formula  method  result
AgLaOS(102) on a tetragonal BaTiO3(100) substrate  r²SCAN+rVV10 with HSE06 band edges  ΔE_v (AgLaOS relative to BaTiO3) 1.53 eV; ΔE_c (AgLaOS relative to BaTiO3) 0.636 eV
CaPtO3(110) on a CsBr(110) substrate  r²SCAN+rVV10 with HSE06 band edges  ΔE_v (CaPtO3 relative to CsBr) 0.861 eV; ΔE_c (CaPtO3 relative to CsBr) -1.60 eV